Calculated properties

The reaction N-H* + Ru(EtCp)(dmpd) → N-Ru(dmpd)* + EtCpH (Ru(EtCp)(dmpd) = (2,4-dimethylpentadienyl)(ethylcyclopentadienyl)ruthenium) at a full inhibitor layer of acetylacetone (enol) (bound by Hacac + NH2* → C5H7O2* + NH3; 3.4 per nm²), less one molecule per cell, on a-Si3N4 with 4.3 NH2/nm² and 4.3 NH/nm² (surface cell area 1.16 nm², p = 10 Pa) was studied in transition-state theory on HSE06-D3(BJ)//r²SCAN+rVV10 (remark: not checked against measurements; a spectator ligand has slipped on or left its metal; crowded by its periodic images; its edge-sharing tetrahedra may be unusually reactive; one patch of a glass that a learned potential made; the slab has a lower form; with estimated vibrations), where its common logarithm of the net per-site reaction rate in s⁻¹ at 150 °C, competition from other reactions ignored equals -36.4, its common logarithm of the net per-site reaction rate in s⁻¹ at 250 °C, competition from other reactions ignored equals -30.0 and its common logarithm of the net per-site reaction rate in s⁻¹ at 350 °C, competition from other reactions ignored equals -25.6. The reaction O-H* + MoO2Cl2 → O-MoO2Cl* + HCl at a full inhibitor layer of acetic acid (bound by AcOH + OH* → C2H3O2* + H2O; 5.4 per nm²), less one molecule per cell, on amorphous Al2O3 with 7.2 OH per nm² (1.11 nm² cell, gas at 10 Pa) was studied in transition-state theory on ωB97M-V//r²SCAN+rVV10 (remark: not checked against measurements; one patch of a glass that a learned potential made; the reference layer relaxed to a lower form; the slab has a lower form; with estimated vibrations), where its common logarithm of the net per-site reaction rate in s⁻¹ at 250 °C, competition from other reactions ignored equals -3.4, its common logarithm of the net per-site reaction rate in s⁻¹ at 400 °C, competition from other reactions ignored equals -2.8 and its common logarithm of the net per-site reaction rate in s⁻¹ at 550 °C, competition from other reactions ignored equals -2.4. The reaction OH* + OctPO3H2 → C8H18O3P* + H2O (OctPO3H2 = octylphosphonic acid) on methylated amorphous SiO2 (a model of SiOCH), with 2.8 Si-CH3 and 1.4 OH per nm² (2.90 nm² cell, gas at 10 Pa) was studied in transition-state theory on optB88-vdW//r²SCAN+rVV10 (remark: r2SCAN+rVV10 missed its lab check on sticking probabilities; one patch of a glass that a learned potential made; the slab may have a lower form), where its common logarithm of the net per-site reaction rate in s⁻¹ at 150 °C, competition from other reactions ignored equals 1.5, its common logarithm of the net per-site reaction rate in s⁻¹ at 250 °C, competition from other reactions ignored equals 2.5, its common logarithm of the net per-site reaction rate in s⁻¹ at 350 °C, competition from other reactions ignored equals 1.4 and its common logarithm of the net per-site reaction rate in s⁻¹ at 450 °C, competition from other reactions ignored equals 0.5. Within transition-state theory on ωB97M-V//r²SCAN+rVV10, the reaction Hf(NMe2)4 → HfC8H24N4(H)* (in which the surface's O-H bond parts, with what it took from the surface in brackets; Hf(NMe2)4 = tetrakis(dimethylamido)hafnium) at a full inhibitor layer of hexanethiol (bound by HexSH + OH* → C6H13S* + H2O; 4.2 per nm²) on amorphous HfO2 with 6.7 OH/nm² (surface cell area 1.19 nm², p = 10 Pa) (remark: not checked against measurements; one patch of a glass that a learned potential made; other bonds change too; the product can fall back, so it assumes a further step that takes 1 s; with estimated vibrations) is found to have a common logarithm of the net per-site reaction rate in s⁻¹ at 150 °C, competition from other reactions ignored of -17.3, a common logarithm of the net per-site reaction rate in s⁻¹ at 250 °C, competition from other reactions ignored of -15.6 and a common logarithm of the net per-site reaction rate in s⁻¹ at 350 °C, competition from other reactions ignored of -15.9. The reaction [C4H7O]* + MoCl5 → Cl* + [C4H7O]MoCl4* at a full inhibitor layer of butanal (bound by butanal → C4H7O* + ½ H2; 3.8 per nm²) on bare Ru(0001) slab (surface cell area 1.57 nm², p = 10 Pa) was studied in transition-state theory on optB88-vdW//r²SCAN+rVV10 (remark: not checked against measurements; from a constrained structure, not a true saddle; the adsorbed precursor is ionized, so this holds only at about one per cell; the rate leaves out the wait in a deeper state, so may be far too fast; the top may be a constrained point on the way into the layer; with estimated vibrations), where its common logarithm of the net per-site reaction rate in s⁻¹ at 250 °C, competition from other reactions ignored equals 4.1, its common logarithm of the net per-site reaction rate in s⁻¹ at 400 °C, competition from other reactions ignored equals 4.1 and its common logarithm of the net per-site reaction rate in s⁻¹ at 550 °C, competition from other reactions ignored equals 3.8. Within transition-state theory on optB88-vdW//r²SCAN+rVV10, the reaction [C4H9N]H* + HfCp(NMe2)3 → [C4H9N]Hf(C5H5)(NMe2)2* + HNMe2 (HfCp(NMe2)3 = (cyclopentadienyl)tris(dimethylamido)hafnium) at a full inhibitor layer of butylamine (bound by BuNH2 → C4H10N* + ½ H2; 6.1 per nm²) on bare W(110) (1.48 nm² cell, gas at 10 Pa) (remark: not checked against measurements; from a constrained structure, not a true saddle; the final products' energy is unknown; with estimated vibrations) is found to have a common logarithm of the net per-site reaction rate in s⁻¹ at 150 °C, competition from other reactions ignored of -147.8, a common logarithm of the net per-site reaction rate in s⁻¹ at 250 °C, competition from other reactions ignored of -120.9 and a common logarithm of the net per-site reaction rate in s⁻¹ at 350 °C, competition from other reactions ignored of -102.6. The reaction RuO4 → RuO3* + O* at a full inhibitor layer of 3-hexyne (bound by hexyne → C6H9* + ½ H2; 2.7 per nm²), less one molecule per cell, on bare Cu(111) slab (surface cell area 1.48 nm², p = 10 Pa) was studied in transition-state theory on rev-vdW-DF2//r²SCAN+rVV10 (remark: not checked against measurements; the product can fall back, so it assumes a further step that takes 1 s; with estimated vibrations), where its common logarithm of the net per-site reaction rate in s⁻¹ at 150 °C, competition from other reactions ignored equals 1.2, its common logarithm of the net per-site reaction rate in s⁻¹ at 250 °C, competition from other reactions ignored equals 1.1 and its common logarithm of the net per-site reaction rate in s⁻¹ at 350 °C, competition from other reactions ignored equals 1.0.